| Crystal | Case | Theory | Remark | Result |
|---|---|---|---|---|
| amorphous Si₃N₄ surface with 4.3 NH₂ nm⁻² and 4.3 NH nm⁻² | reaction N-H* + Hf(NMe2)4 → N-Hf(NMe2)3* + HNMe2 (Hf(NMe2)4 = tetrakis(dimethylamido)hafnium) at a full inhibitor layer of (3-aminopropyl)triethoxysilane (bound by APTES → SiC9H22NO3* + H*; 1.7 per nm²), 10 Pa gas pressure, 1.16 nm² cell | transition-state theory on optB88-vdW//r2SCAN+rVV10 | not checked against measurements; an unconfirmed saddle; its edge-sharing tetrahedra may be unusually reactive; one patch of a glass that a learned potential made; the reference layer relaxed to a lower form; the slab has a lower form; with estimated vibrations | log10 of the rate constant from the adsorbed state in s⁻¹ at 250 °C 2.6 |
| bare TiN(100) | reaction InMe3 → C3H8In* + H* (by C-H scission, on the surface's metal atoms; InMe3 = trimethylindium) at a full inhibitor layer of butanethiol (bound by BuSH → C4H9S* + ½ H2; 5.6 per nm²), less one molecule per cell,, 1.78 nm² cell, gas at 10 Pa | transition-state theory on optB88-vdW//r2SCAN+rVV10 | not checked against measurements; from a constrained structure, not a true saddle; its electronic state is in doubt; the reference layer relaxed to a lower form; with estimated vibrations | log10 of the rate constant from the adsorbed state in s⁻¹ at 250 °C -13.8 |
| bare (0001) face of ruthenium | reaction Si(OH)(OtBu)3 → C12H27O4Si* + H* (by O-H scission; Si(OH)(OtBu)3 = tris(tert-butoxy)(hydroxy)silane) at a full inhibitor layer of (dimethylamino)trimethylsilane (bound by SiMe3(NMe2) → SiC5H14N* + ½ H2; 1.9 per nm²), less one molecule per cell,, 10 Pa gas pressure, 1.57 nm² cell | transition-state theory on optB88-vdW//r2SCAN+rVV10 | not checked against measurements; an unconfirmed saddle; with estimated vibrations | log10 of the rate constant from the adsorbed state in s⁻¹ at 250 °C 11.2; lg(k_rev/s⁻¹), T = 250 °C 8.8; log10 of the reactive uptake coefficient at 250 °C 0.0 |
| amorphous WO₃ with an OH density of 4.1 nm⁻², as a model of native W oxide | reaction MoCl5 → MoCl4* + Cl* at a full inhibitor layer of ethanol (bound by EtOH + OH* → C2H5O* + H2O; 3.4 per nm²), less one molecule per cell,, 10 Pa gas pressure, 1.46 nm² cell | transition-state theory on optB88-vdW//r2SCAN+rVV10 | not checked against measurements; a lower path may exist; one patch of a glass that a learned potential made; the top may be a constrained point on the way into the layer; with estimated vibrations | log10 of the rate constant from the adsorbed state in s⁻¹ at 400 °C 9.9 |
| bare (111) face of copper | reaction HfCl4 → HfCl3* + Cl* at a full inhibitor layer of phenol (bound by phenol → C6H5O* + ½ H2; 4.7 per nm²), less one molecule per cell,, 10 Pa gas pressure, 1.48 nm² cell | transition-state theory on optB88-vdW//r2SCAN+rVV10 | not checked against measurements; from a constrained structure, not a true saddle; the inhibitors move aside, over an unknown barrier; with estimated vibrations | log10 of the rate constant from the adsorbed state in s⁻¹ at 250 °C 6.2 |
| bare cubic TaN(100), distorted | reaction HfCp(OMe)3 → C8H13HfO3* + H* (by C-H scission, with the H going to the surface's N; HfCp(OMe)3 = (cyclopentadienyl)trimethoxohafnium), 1.54 nm² cell, gas at 10 Pa | transition-state theory on rev-vdW-DF2//r2SCAN+rVV10 | this method missed its lab check on sticking probabilities; its electronic state is in doubt; the ideal slab's distortion is peculiar to this cell | log10 of the rate constant from the adsorbed state in s⁻¹ at 250 °C 1.9 |
| amorphous MoO₃ slab with a surface OH density of 4.1 per nm², modeling the native oxide on molybdenum | reaction O-H* + Ru(EtCp)2 → O-Ru(EtCp)* + EtCpH (Ru(EtCp)2 = bis(ethylcyclopentadienyl)ruthenium) at a full inhibitor layer of bis(dimethylamino)dimethylsilane (bound by SiMe2(NMe2)2 + H* → SiC4H12N* + C2H7N; 2.0 per nm²), less one molecule per cell,, 10 Pa gas pressure, 1.46 nm² cell | transition-state theory on rev-vdW-DF2//r2SCAN+rVV10 | not checked against measurements; from a constrained structure, not a true saddle; one patch of a glass that a learned potential made; the adsorbed precursor is ionized, so this holds only at about one per cell; with estimated vibrations | log10 of the rate constant from the adsorbed state in s⁻¹ at 250 °C -4.2 |
| Si₀.₅Ge₀.₅(100) with OH on each dimer's Si and H on its Ge, on alternate sides of the row | reaction O-[C3H9Si]* + Ru(EtCp)2 → O-Ru(EtCp)* + [C3H9Si]EtCp (Ru(EtCp)2 = bis(ethylcyclopentadienyl)ruthenium) at a full inhibitor layer of (dimethylamino)trimethylsilane (bound by SiMe3(NMe2) + H* → SiC3H9* + C2H7N; 3.3 per nm²), less one molecule per cell,, 10 Pa gas pressure, 1.22 nm² cell | transition-state theory on HSE06-D3(BJ)//r2SCAN+rVV10 | not checked against measurements; from a constrained structure, not a true saddle; one random arrangement of the alloy; with estimated vibrations | log10 of the rate constant from the adsorbed state in s⁻¹ at 250 °C -40.7 |
| amorphous Al2O3 with 7.2 OH per nm² | reaction O-H* + MoO2Cl2 → O-MoO2Cl* + HCl at a full inhibitor layer of octylphosphonic acid (bound by OctPO3H2 → OctPO3H2*; 4.5 per nm²), less one molecule per cell,, 1.11 nm² cell, gas at 10 Pa | transition-state theory on HSE06-D3(BJ)//r2SCAN+rVV10 | not checked against measurements; from a constrained structure, not a true saddle; one patch of a glass that a learned potential made; the reference layer relaxed to a lower form; the slab has a lower form; the top may be a constrained point on the way into the layer; with estimated vibrations | log10 of the rate constant from the adsorbed state in s⁻¹ at 400 °C 4.6 |
| amorphous HfO₂ film surface with an areal OH density of 6.7/nm² | reaction Hf(NEtMe)4 → HfC12H32N4(H)* (in which the surface's O-H bond parts, with what it took from the surface in brackets; Hf(NEtMe)4 = tetrakis(ethylmethylamido)hafnium) at a full inhibitor layer of bis(dimethylamino)dimethylsilane (bound by SiMe2(NMe2)2 + H* → SiC4H12N* + C2H7N; 1.7 per nm²), 10 Pa gas pressure, 1.19 nm² cell | transition-state theory on r2SCAN+rVV10 | not checked against measurements; one patch of a glass that a learned potential made; with estimated vibrations | log10 of the rate constant from the adsorbed state in s⁻¹ at 250 °C 6.7; base-10 logarithm of the per-site forward rate in s⁻¹ at 250 °C, assuming no reverse reaction -0.9 |
| bare (110) face of tungsten | reaction Hf(NMe2)4 → Hf(NMe2)3* + NMe2* (Hf(NMe2)4 = tetrakis(dimethylamido)hafnium) at a full inhibitor layer of CF3C2H4SH (bound by CF3C2H4SH → C3H4SF3* + ½ H2; 6.1 per nm²), 10 Pa gas pressure, 1.48 nm² cell | transition-state theory on rev-vdW-DF2//r2SCAN+rVV10 | not checked against measurements; a surface atom is drawn up, over an unknown barrier; from a constrained structure, not a true saddle; with estimated vibrations | log10 of the rate constant from the adsorbed state in s⁻¹ at 250 °C -85.7 |
| OH/H-terminated Si(100)-(2×1) (one of each per dimer, all OH on the same side of the dimer row) | reaction Si-H* + MoCl5 → Si-Cl* + MoHCl4, 10 Pa gas pressure, 1.18 nm² cell | transition-state theory on rev-vdW-DF2//r2SCAN+rVV10 | this method missed its lab check on sticking probabilities; a lower path may exist; a lower, reacted state exists; includes a surface proton's move; with estimated vibrations | log10 of the rate constant from the adsorbed state in s⁻¹ at 250 °C 2.3 |
| hydroxylated h-La₂O₃(0001) with 10.0 OH nm⁻² | reaction [C6H6N]* + MoCl5 → Cl* + [C6H6N]MoCl4 at a full inhibitor layer of aniline (bound by aniline + OH* → C6H6N* + H2O; 3.3 per nm²), less one molecule per cell,, 10 Pa gas pressure, 1.20 nm² cell | transition-state theory on HSE06-D3(BJ)//r2SCAN+rVV10 | not checked against measurements; its electronic state is in doubt; the adsorbed precursor is ionized, so this holds only at about one per cell; the slab has a lower form; the surface has many forms, and lower ones may exist; with estimated vibrations | log10 of the rate constant from the adsorbed state in s⁻¹ at 400 °C 9.0 |
| amorphous SiO₂ film surface with an areal OH density of 4.1/nm² | reaction O-[C3H9Si]* + LaCp3 → O-La(C5H5)2* + [C3H9Si]C5H5 (LaCp3 = tris(cyclopentadienyl)lanthanum) at a full inhibitor layer of (dimethylamino)trimethylsilane (bound by SiMe3(NMe2) + H* → SiC3H9* + C2H7N; 2.8 per nm²), 10 Pa gas pressure, 1.45 nm² cell | transition-state theory on optB88-vdW//r2SCAN+rVV10 | not checked against measurements; a higher saddle may lie on the way; from a constrained structure, not a true saddle; one patch of a glass that a learned potential made; the slab has a lower form; the true top may be higher; with estimated vibrations | log10 of the rate constant from the adsorbed state in s⁻¹ at 250 °C -11.5; lg(k_rev/s⁻¹), T = 250 °C 3.6; log10 of the reactive uptake coefficient at 250 °C -19.5 |
| amorphous Ta2O5 with 4.7 OH per nm², carrying the product of Mo(cht)(CO)3 → Mo(cht)(CO)2* + CO | reaction Mo(cht)(CO)2* + H2 → Mo(cht)(CO)(H2)* + CO, 1.27 nm² cell, gas at 10 Pa | transition-state theory on optB88-vdW//r2SCAN+rVV10 | not checked against measurements; one patch of a glass that a learned potential made; the ligand could probably leave far faster unaided; the slab has a lower form; with estimated vibrations | log10 of the rate constant from the adsorbed state in s⁻¹ at 250 °C -1.6 |
| Ge(100)-(2×1), with one H on each dimer atom | reaction AsH3 → AsH2* + H*, 1.28 nm² cell, gas at 10 Pa | transition-state theory on HSE06-D3(BJ)//r2SCAN+rVV10 | r2SCAN+rVV10 missed its lab check on sticking probabilities; with estimated vibrations | log10 of the rate constant from the adsorbed state in s⁻¹ at 250 °C -7.0 |
| disordered RuO₂ on Ru(0001) with an OH density of 3.8 nm⁻² (ruthenium native-oxide model) | reaction Hf(NMe2)4 → C8H23HfN4* + H* (by C-H scission; Hf(NMe2)4 = tetrakis(dimethylamido)hafnium) at a full inhibitor layer of butanethiol (bound by BuSH + OH* → C4H9S* + H2O; 3.8 per nm²), 10 Pa gas pressure, 1.57 nm² cell | transition-state theory on r2SCAN+rVV10 | not checked against measurements; an unconfirmed saddle; its electronic state is in doubt; one patch of a glass that a learned potential made; with estimated vibrations | log10 of the rate constant from the adsorbed state in s⁻¹ at 250 °C -3.7 |
| bare Mo(110) | reaction InCp → C5H4In* + H* (by C-H scission; InCp = (cyclopentadienyl)indium) at a full inhibitor layer of butanethiol (bound by BuSH → C4H9S* + ½ H2; 5.9 per nm²), 1.54 nm² cell, gas at 10 Pa | transition-state theory on optB88-vdW//r2SCAN+rVV10 | not checked against measurements; from a constrained structure, not a true saddle; the inhibitors move aside, over an unknown barrier; the top may be a constrained point on the way into the layer; with estimated vibrations | log10 of the rate constant from the adsorbed state in s⁻¹ at 250 °C -19.6 |
| bare tetragonal W2N(001), of the β-Mo2N type | reaction Hf(NMe2)4 → Hf(NMe2)3* + NMe2* (Hf(NMe2)4 = tetrakis(dimethylamido)hafnium), 1.46 nm² cell, gas at 10 Pa | transition-state theory on optB88-vdW//r2SCAN+rVV10 | r2SCAN+rVV10 missed its lab check on sticking probabilities; its electronic state is in doubt; the saddle may be that of another motion; the slab has a lower form; with estimated vibrations | log10 of the rate constant from the adsorbed state in s⁻¹ at 250 °C 8.4 |
| hydroxylated rutile SnO₂(110) carrying 4.7 terminal OH per nm² and 4.7 bridging OH per nm² | reaction O-[C3H9Si]* + MoCl5 → O-MoCl4* + [C3H9Si]Cl at a full inhibitor layer of (dimethylamino)trimethylsilane (bound by SiMe3(NMe2) + H* → SiC3H9* + C2H7N; 2.3 per nm²), less one molecule per cell,, 10 Pa gas pressure, 1.29 nm² cell | transition-state theory on HSE06-D3(BJ)//r2SCAN+rVV10 | not checked against measurements; a higher saddle may lie on the way; an unconfirmed saddle; sensitive to the slab's thickness; with estimated vibrations | log10 of the rate constant from the adsorbed state in s⁻¹ at 400 °C -16.3 |
| (0001) surface of wurtzite CoO bearing 5.7 bridging OH groups per square nanometre, representing cobalt native oxide | reaction O-H* + Ru(tmm)(CO)3 → O-Ru(CO)3(tmm·H)* (Ru(tmm)(CO)3 = tricarbonyl(trimethylenemethane)ruthenium) at a full inhibitor layer of (dimethylamino)trimethylsilane (bound by SiMe3(NMe2) + H* → SiC3H9* + C2H7N; 2.8 per nm²), less one molecule per cell,, 10 Pa gas pressure, 1.40 nm² cell | transition-state theory on optB88-vdW//r2SCAN+rVV10 | not checked against measurements; this method nearly closes the oxide's gap; with estimated vibrations | log10 of the rate constant from the adsorbed state in s⁻¹ at 250 °C -1.7 |
| amorphous InGaZnO4 with 6.9 OH per nm² | reaction O-H* + Ru(dmbd)(CO)3 → O-Ru(CO)3(dmbd·H)* (Ru(dmbd)(CO)3 = tricarbonyl(2,3-dimethylbutadiene)ruthenium), 1.16 nm² cell, gas at 10 Pa | transition-state theory on rev-vdW-DF2//r2SCAN+rVV10 | this method missed its lab check on sticking probabilities; a lower path may exist; one patch of a glass that a learned potential made; the slab has a lower form; with estimated vibrations | log10 of the rate constant from the adsorbed state in s⁻¹ at 250 °C -4.0 |